DFT results

| Formula | Space group | Functional | Shear modulus [GPa] | Young's modulus [GPa] |
|---|---|---|---|---|
| Nb4C3N | P63/mmc | DFT-r2SCAN | 191 | 476 |
| ScFe10Co5Be32 | F-43m | DFT-r2SCAN | 145 | 325 |
| Sc2S3 | C2/m | r2SCAN+rVV10 | 45 | 109 |
| NbMn6Al6Si8 | C2 | DFT-r2SCAN | 105 | 245 |